First-principles data

N12 gives a (100) film of Fe₂Co₃Ni₂ (approximately 8 Å thick, indexed in the unit cell of the ordered structure) a calculated E_g of 0.00 eV.